Within r2SCAN+rVV10, antipolar orthorhombic (Pbca) ZrO2 with Ce on 12.5% of the cation sites (clamped to the polar phase's (001) plane at -2% biaxial strain, in its own lowest orientation, one quasi-random Zr28Ce4O64 cell) is found to have a mean q_B(Ce) of 2.41 e, a mean q_B(Zr) of 2.69 e and a mean q_B(O) of -1.33 e.
gaseous TaH2F3 (name: trifluorodihydridotantalum) was studied in G0W0@ωB97X-D3(BJ)//ωB97X-D3(BJ) (remark: not checked against measurements), where its BE of occupied level 7 (levels counted from the highest, degeneracies grouped) equals 17.1 eV, its BE of occupied level 8 (levels counted from the highest, degeneracies grouped) equals 17.2 eV, its BE of occupied level 9 (levels counted from the highest, degeneracies grouped) equals 17.7 eV, its BE of occupied level 10 (levels counted from the highest, degeneracies grouped) equals 36.2 eV and its BE of occupied level 11 (levels counted from the highest, degeneracies grouped) equals 37.1 eV.
the gas-phase oxidative addition Pt(CH3)2(cod) + CH3CH2I → Pt(C2H5)(CH3)2(cod)I (cod: 1,5-cyclooctadiene) was studied in ωB97M-V//ωB97X-D3(BJ) (remark: this method missed its lab check on activation energies; backside and radical paths weren't searched), where its activation enthalpy ΔH‡ at 298 K for the singlet pathway from isolated reactants equals 153.5 kJ/mol.
Within r2SCAN ΔSCF on r2SCAN+rVV10 geometries, a C atom (bonded to 3 H and N; one of 10 alike) of intact adsorbed Ta(NMe2)5 on GaAs(110) (clean surface) (coverage = 0.74/nm2) (remark: not checked against measurements) is found to have a shift of the C 1s binding energy relative to C bonded to 3 H and N in gaseous Ta(NMe2)5 of -0.29 eV, an initial-state part of the C 1s shift (relative to C bonded to 3 H and N in gaseous Ta(NMe2)5) of 1.00 eV and a final-state (screening) part of the C 1s shift (relative to C bonded to 3 H and N in gaseous Ta(NMe2)5) of -1.29 eV.
Au on Si's site next to interstitial F in diamond cubic Si (Fd-3m) (in its lowest form at each charge) was studied in r2SCAN (remark: the spin is unsure), where its lowest eigenvalue of the elastic dipole tensor in charge state 0 (positive for lattice expansion) equals 4.7 eV, its median of the three elastic dipole tensor eigenvalues for the defect with charge 0 (positive when the crystal tends to expand) equals 5.5 eV and its highest principal component of the elastic dipole tensor, P_max (charge state 0, positive for expansion of the host) equals 19.0 eV.
Within LDA on r2SCAN+rVV10 geometries, a polar Pca2_1 Hf₀.₅Zr₀.₅O₂(001) slab between the (110) faces of two molybdenum electrodes shorted together (8 cation layers thick, ordered alloy, bcc Mo strained to match the film, abrupt single-domain model, polarization referenced to cubic fluorite, top interface with all outermost cations replaced by Sc and 1/2 O removed per outermost cation, polarization pointing away from that interface) (remark: the same calculation in HSE06 missed its lab check) is found to have an electron barrier Φ_e at the interface with negative bound polarization charge of 2.17 eV, an electron Schottky barrier height with polarization pointing toward the interface of 1.21 eV, a p-type SBH (polarization away from the interface) of 1.79 eV and a p-type SBH (polarization into the interface) of 2.75 eV.
An O atom (bonded to 4 In; 3.13 Å from the defect) at an O vacancy (charge +2; the missing O was bonded to 1 In and 2 Ga; nearest metals Ga at 1.7 Å, Ga at 2.2 Å, In at 2.3 Å, Zn at 3.1 Å and In at 3.3 Å) in amorphous oxide with a metal composition of In:Ga:Zn = 2:1:1 was studied in HSE06 on r2SCAN geometries (remark: such values missed their lab check; a learned potential made the glass; includes a lasting rearrangement of the glass), where its ¹⁷O quadrupolar coupling constant C_Q equals -2.63 MHz.
Within LAK on r2SCAN geometries, a Zn atom (bonded to 5 O at 1.95 to 2.33 Å) in In-Zn-O in the amorphous phase (In:Zn at. ratio 1:5) (defect-free, melt-quenched sample 6) (remark: such values missed their lab check; a learned potential made the glass) is found to have a ⁶⁷Zn NMR quadrupolar coupling parameter C_Q of -16.1 MHz.
Within LAK on r2SCAN geometries, an In atom (bonded to 6 O at 2.14 to 2.26 Å) in amorphous In-Ga-Zn oxide (In:Ga:Zn = 2:1:3) (defect-free, quenched sample 3) (remark: such values missed their lab check, which had only other elements; a learned potential made the glass) is found to have a ¹¹⁵In C_Q of 150 MHz.
Within RPBE + harmonic transition-state theory on rescaled rev-vdW-DF2 geometries and vibrations, inward diffusion of N at the W(100) surface (1.2 N atoms/nm², from its most stable site up to 2.15 Å deep to that 2.15 to 4.3 Å deep) (remark: the same calculation in rev-vdW-DF2 missed its lab check) is found to have a lg(k/s⁻¹) at 200 °C of -1.0, a lg(k/s⁻¹) at 300 °C of 1.5 and a lg(k/s⁻¹) at 400 °C of 3.2.
Within r2SCAN+rVV10, the band of the bend of NH bonded to three Ga (2 modes per cell) at the reacting site after the step N-H* + HfCl4 → N-HfCl3* + HCl on GaN(10-10) surface with each top-layer Ga capped by one NH₂ and each top-layer N by one H (1.0 nm² surface cell) (remark: the product may have lower forms) is found to have an intensity-weighted centroid of the harmonic frequencies of 982 cm^-1 and a harmonic vibrational frequency upon H-to-D isotopic substitution of 749 cm^-1.
Within r2SCAN+rVV10, tetragonal (P42/nmc) HfO2 with Sc on 3.12% of the cation sites and P on 3.12% of the cation sites (stress-free, one quasi-random Hf30ScPO64 cell) is found to have an effective coordination number of scandium of 6.5, a mean bond length of scandium atoms of 2.167 Å, an effective coordination number of hafnium of 6.5, a mean bond length of hafnium atoms of 2.128 Å, an effective coordination number of phosphorus of 4.0 and a mean bond length of phosphorus atoms of 1.563 Å.